## gaseous BH3(AsH3), name: (arsine)trihydridoboron
G0W0@ωB97X-D3(BJ)//ωB97X-D3(BJ) results
binding energy of occupied level 1, counted from the highest, with levels of like energy grouped: 11.3 eV
binding energy of occupied level 2, counted from the highest, with levels of like energy grouped: 11.4 eV
binding energy of occupied level 3, counted from the highest, with levels of like energy grouped: 14.6 eV
binding energy of occupied level 4, counted from the highest, with levels of like energy grouped: 17.0 eV

## gaseous Mo(OH), name: hydroxomolybdenum
G0W0@ωB97X-D3(BJ)//ωB97X-D3(BJ) results
remark: not checked against measurements
binding energy of occupied level 1, counted from the highest, with levels of like energy grouped: 7.6 eV
binding energy of occupied level 2, counted from the highest, with levels of like energy grouped: 7.7 eV
binding energy of occupied level 3, counted from the highest, with levels of like energy grouped: 8.3 eV
binding energy of occupied level 4, counted from the highest, with levels of like energy grouped: 8.7 eV
binding energy of occupied level 5, counted from the highest, with levels of like energy grouped: 10.9 eV
binding energy of occupied level 6, counted from the highest, with levels of like energy grouped: 11.4 eV

## gaseous PH2I, name: iodophosphine
G0W0@ωB97X-D3(BJ)//ωB97X-D3(BJ) results
binding energy of occupied level 1, counted from the highest, with levels of like energy grouped: 9.5 eV
binding energy of occupied level 2, counted from the highest, with levels of like energy grouped: 10.0 eV
binding energy of occupied level 3, counted from the highest, with levels of like energy grouped: 11.2 eV
binding energy of occupied level 4, counted from the highest, with levels of like energy grouped: 12.9 eV
binding energy of occupied level 5, counted from the highest, with levels of like energy grouped: 14.3 eV
binding energy of occupied level 6, counted from the highest, with levels of like energy grouped: 19.8 eV

## gaseous Ga(NH3), name: amminegallium
G0W0@ωB97X-D3(BJ)//ωB97X-D3(BJ) results
remark: not checked against measurements
binding energy of occupied level 1, counted from the highest, with levels of like energy grouped: 4.9 eV
binding energy of occupied level 2, counted from the highest, with levels of like energy grouped: 9.3 eV
binding energy of occupied level 3, counted from the highest, with levels of like energy grouped: 10.0 eV
binding energy of occupied level 4, counted from the highest, with levels of like energy grouped: 13.1 eV
binding energy of occupied level 5, counted from the highest, with levels of like energy grouped: 13.4 eV
binding energy of occupied level 6, counted from the highest, with levels of like energy grouped: 17.7 eV